Calculated properties

formula; case; functional; remark; result
amorphous oxide with a metal composition of In:Ga:Zn = 2:1:2; "O atom (bonded to 2 In, 1 Ga and 1 Zn; 3.22 Å from the defect) at an O vacancy holding one H (charge -1; as H on metal; the missing O was bonded to 3 In and 1 Ga; nearest metals Ga at 1.6 Å, In at 2.2 Å, In at 2.4 Å, In at 2.5 Å and Ga at 3.4 Å)"; r2SCAN meta-GGA; "such values missed their lab check; a learned potential made the glass; the structure isn't a minimum in HSE06; it may ionize in a larger cell; metals trap two of the electrons, and in HSE06 such forms are almost never as stable as charge +1"; "¹⁷O C_Q 2.21 MHz; quadrupolar asymmetry 0.30"
reduced-density amorphous InGaZnO4 (ρ = 5.53 g cm⁻³); "O atom (bonded to 2 In and 1 Ga; 3.09 Å from the defect) at interstitial H (charge +1; as a hydroxyl; nearest metals Ga at 2.3 Å, In at 2.8 Å, In at 2.9 Å, In at 3.2 Å and In at 3.3 Å)"; r2SCAN meta-GGA; "such values missed their lab check; a learned potential made the glass; the sign means little, as η is near 1"; "¹⁷O C_Q 4.59 MHz; quadrupolar asymmetry 0.91"
amorphous In-Zn oxide (In:Zn = 5:1); "O atom (bonded to 3 In and 1 Zn; 2.88 Å from the defect) at an O vacancy (charge 0; the missing O was bonded to 4 In; nearest metals In at 1.8 Å, In at 2.0 Å, In at 2.8 Å, In at 2.8 Å and In at 3.7 Å)"; HSE06 on r2SCAN geometries; "such values missed their lab check; a learned potential made the glass; the structure isn't a minimum in HSE06; it may ionize in a larger cell; includes a lasting rearrangement of the glass"; ¹⁷O C_Q 5.44 MHz
amorphous In-Ga-Zn oxide (In:Ga:Zn = 5:1:6); "O atom (bonded to 1 In, 1 Ga and 2 Zn; 2.81 Å from the defect) at interstitial H (charge -1; as H on metal; nearest metals Zn at 1.6 Å, Zn at 1.7 Å, In at 2.7 Å, In at 3.4 Å and Ga at 3.6 Å)"; LAK on r2SCAN geometries; "such values missed their lab check; a learned potential made the glass; usually not the lowest form at this charge; includes a lasting rearrangement of the glass"; ¹⁷O C_Q 1.65 MHz
amorphous In-Ga-Zn oxide (In:Ga:Zn = 3:2:1); "O atom (bonded to 3 In and 1 Ga; 3.95 Å from the defect) at an O vacancy (charge 0; the missing O was bonded to 3 In and 1 Ga; nearest metals In at 1.4 Å, Ga at 2.1 Å, In at 2.3 Å, In at 2.6 Å and Zn at 3.3 Å)"; LAK on r2SCAN geometries; "such values missed their lab check; a learned potential made the glass; it may ionize in a larger cell"; ¹⁷O C_Q 1.79 MHz
amorphous indium gallium oxide with an atomic In:Ga ratio of 3:1; "O atom (bonded to 4 In; 2.39 Å from the defect) at interstitial H (charge -1; as H on metal; nearest metals Ga at 1.7 Å, In at 1.7 Å, Ga at 2.6 Å, In at 2.9 Å and In at 3.4 Å)"; HSE06 on r2SCAN geometries; "such values missed their lab check; a learned potential made the glass; usually not the lowest form at this charge; includes a lasting rearrangement of the glass"; ¹⁷O C_Q -2.19 MHz
amorphous oxide with a metal composition of In:Ga:Zn = 2:2:1; "O atom (bonded to 3 In and 1 Zn; 3.17 Å from the defect) at interstitial H (charge -1; as a hydroxyl; nearest metals Zn at 2.5 Å, In at 2.7 Å, In at 2.8 Å, Ga at 2.9 Å and Zn at 2.9 Å)"; r2SCAN meta-GGA; "such values missed their lab check; a learned potential made the glass; it may ionize in a larger cell; metals trap two of the electrons, and in HSE06 such forms are almost never as stable as charge +1; includes a lasting rearrangement of the glass"; "¹⁷O C_Q 2.58 MHz; quadrupolar asymmetry 0.86"
In2O3 in the amorphous state; "O atom (bonded to 3 In; 3.41 Å from the defect) at an O vacancy holding one H (charge +1; as H on metal; the missing O was bonded to 3 In; nearest metals In at 1.9 Å, In at 2.3 Å, In at 2.4 Å, In at 3.4 Å and In at 4.0 Å)"; LAK on r2SCAN geometries; "such values missed their lab check; a learned potential made the glass"; ¹⁷O C_Q 4.56 MHz
amorphous oxide with a metal composition of In:Ga:Zn = 4:2:3; "O atom (bonded to 4 In; 3.95 Å from the defect) at an O vacancy holding one H (charge -1; as H on metal; the missing O was bonded to 1 In, 1 Ga and 2 Zn; nearest metals Ga at 1.7 Å, Zn at 2.1 Å, In at 2.5 Å, Zn at 2.9 Å and Zn at 3.5 Å)"; r2SCAN meta-GGA; "such values missed their lab check; a learned potential made the glass; it may ionize in a larger cell; metals trap two of the electrons, and in HSE06 such forms are almost never as stable as charge +1"; "¹⁷O C_Q 2.08 MHz; quadrupolar asymmetry 0.72"
amorphous gallium zinc oxide with an atomic Ga:Zn ratio of 5:1; "O atom (bonded to 3 Ga; to 2 Ga without the defect; 2.45 Å from the defect) at an O vacancy holding one H (charge +1; as H on metal; the missing O was bonded to 3 Ga; nearest metals Ga at 1.8 Å, Ga at 2.2 Å, Ga at 2.4 Å, Ga at 3.3 Å and Ga at 3.5 Å)"; LAK on r2SCAN geometries; "such values missed their lab check; a learned potential made the glass"; ¹⁷O C_Q 4.61 MHz
amorphous In-Zn oxide (In:Zn = 1:1); O atom (bonded to 3 In and 1 Zn at 1.97 to 2.50 Å), defect-free, quenched sample 1; HSE06 on r2SCAN geometries; "such values missed their lab check; a learned potential made the glass"; ¹⁷O C_Q -2.65 MHz
amorphous Ga-Zn oxide (Ga:Zn = 1:2); "O atom (bonded to 2 Ga and 1 Zn; to 3 Ga without the defect; 2.50 Å from the defect) at an O vacancy (charge +2; the missing O was bonded to 1 Ga and 2 Zn; nearest metals Zn at 2.1 Å, Ga at 2.5 Å, Zn at 2.5 Å, Ga at 2.6 Å and Ga at 3.7 Å)"; LAK on r2SCAN geometries; "such values missed their lab check; a learned potential made the glass"; ¹⁷O C_Q 3.87 MHz
amorphous oxide with a metal composition of In:Ga:Zn = 2:1:3; "O atom (bonded to 1 In, 1 Ga and 1 Zn; 3.39 Å from the defect) at interstitial H (charge -1; as H on metal; nearest metals Zn at 1.6 Å, Zn at 1.7 Å, In at 2.9 Å, In at 3.1 Å and Zn at 3.3 Å)"; LAK on r2SCAN geometries; "such values missed their lab check; a learned potential made the glass; usually not the lowest form at this charge"; ¹⁷O C_Q 3.59 MHz
amorphous oxide with a metal composition of In:Ga:Zn = 3:1:2; O atom (bonded to 3 In and 1 Zn at 1.94 to 2.26 Å), undefected host, quenched structure no. 7; r2SCAN with semicore states; "such values missed their lab check; a learned potential made the glass"; ¹⁷O C_Q -2.27 MHz
amorphous oxide with a metal composition of In:Ga:Zn = 2:1:1; "O atom (bonded to 2 In, 1 Ga and 1 Zn; 3.05 Å from the defect) at interstitial H (charge +1; as a hydroxyl; nearest metals Zn at 2.2 Å, Ga at 2.4 Å, Zn at 2.4 Å, In at 2.6 Å and In at 2.8 Å)"; HSE06 on r2SCAN geometries; "such values missed their lab check; a learned potential made the glass"; ¹⁷O C_Q -2.90 MHz
amorphous indium zinc oxide with an atomic In:Zn ratio of 1:2; O atom (bonded to 4 Zn at 1.96 to 2.05 Å), undefected host, quenched structure no. 1; r2SCAN with semicore states; "such values missed their lab check; a learned potential made the glass"; ¹⁷O C_Q 1.93 MHz
amorphous indium gallium oxide with an atomic In:Ga ratio of 2:1; "O atom (bonded to 3 In and 1 Ga; 3.92 Å from the defect) at an O vacancy (charge +2; the missing O was bonded to 3 In and 1 Ga; nearest metals In at 2.1 Å, Ga at 2.1 Å, In at 2.4 Å, In at 2.7 Å and Ga at 3.1 Å)"; HSE06 on r2SCAN geometries; "such values missed their lab check; a learned potential made the glass"; ¹⁷O C_Q -1.35 MHz
amorphous oxide with a metal composition of In:Ga:Zn = 3:1:1; "O atom (bonded to 2 In and 1 Ga; 3.28 Å from the defect) at an O vacancy holding one H (charge -1; as H on metal; the missing O was bonded to 2 In and 2 Zn; nearest metals Ga at 1.6 Å, In at 1.6 Å, Zn at 2.1 Å, Ga at 3.2 Å and Zn at 3.4 Å)"; r2SCAN meta-GGA; "such values missed their lab check; a learned potential made the glass; it may ionize in a larger cell; metals trap two of the electrons, and in HSE06 such forms are almost never as stable as charge +1"; "¹⁷O C_Q 2.21 MHz; quadrupolar asymmetry 0.17"
amorphous In-Ga oxide (In:Ga = 1:1); "O atom (bonded to 2 In and 1 Ga; 2.92 Å from the defect) at interstitial H (charge -1; as H on metal; nearest metals Ga at 1.7 Å, In at 2.0 Å, In at 2.7 Å, Ga at 3.0 Å and In at 3.6 Å)"; r2SCAN meta-GGA; "such values missed their lab check; a learned potential made the glass; usually not the lowest form at this charge"; "¹⁷O C_Q 4.96 MHz; quadrupolar asymmetry 0.55"
amorphous In-Ga-Zn oxide (In:Ga:Zn = 10:1:1); "O atom (bonded to 2 In and 1 Ga; 3.23 Å from the defect) at an O vacancy (charge 0; the missing O was bonded to 2 In and 1 Ga; nearest metals Ga at 1.8 Å, In at 2.1 Å, In at 2.6 Å, In at 3.1 Å and In at 3.2 Å)"; r2SCAN meta-GGA; "such values missed their lab check; a learned potential made the glass; it may ionize in a larger cell"; "¹⁷O C_Q 4.40 MHz; quadrupolar asymmetry 0.26"
amorphous oxide with a metal composition of In:Ga:Zn = 1:3:6; "O atom (bonded to 1 Ga and 3 Zn; 3.79 Å from the defect) at interstitial H (charge -1; as a hydroxyl; nearest metals Zn at 2.4 Å, Zn at 2.4 Å, In at 2.6 Å, Zn at 2.7 Å and Zn at 2.7 Å)"; LAK on r2SCAN geometries; "such values missed their lab check; a learned potential made the glass; metals trap two of the electrons, and in HSE06 such forms are almost never as stable as charge +1; the sign means little, as η is near 1"; ¹⁷O C_Q 1.91 MHz
amorphous indium zinc oxide with an atomic In:Zn ratio of 1:3; "O atom (bonded to 4 Zn; 3.95 Å from the defect) at an O vacancy (charge +2; the missing O was bonded to 1 In and 3 Zn; nearest metals Zn at 1.7 Å, In at 2.0 Å, Zn at 2.6 Å, Zn at 3.1 Å and Zn at 3.2 Å)"; LAK on r2SCAN geometries; "such values missed their lab check; a learned potential made the glass"; ¹⁷O C_Q 2.09 MHz
amorphous oxide with a metal composition of In:Ga:Zn = 5:1:3; "O atom (bonded to 1 In, 1 Ga and 2 Zn; 2.81 Å from the defect) at interstitial H (charge -1; as a hydroxyl; nearest metals Ga at 2.4 Å, Ga at 2.6 Å, Zn at 2.6 Å, In at 2.7 Å and In at 2.8 Å)"; HSE06 on r2SCAN geometries; "such values missed their lab check; a learned potential made the glass; it may ionize in a larger cell; metals trap two of the electrons, and in HSE06 such forms are almost never as stable as charge +1; includes a lasting rearrangement of the glass"; ¹⁷O C_Q 3.57 MHz
amorphous oxide with a metal composition of In:Ga:Zn = 1:2:1; "O atom (bonded to 3 Ga; 3.96 Å from the defect) at interstitial H (charge +1; as a hydroxyl; nearest metals In at 2.7 Å, Ga at 2.9 Å, In at 2.9 Å, Ga at 3.2 Å and Ga at 3.3 Å)"; HSE06 on r2SCAN geometries; "such values missed their lab check; a learned potential made the glass; includes a lasting rearrangement of the glass"; ¹⁷O C_Q 5.33 MHz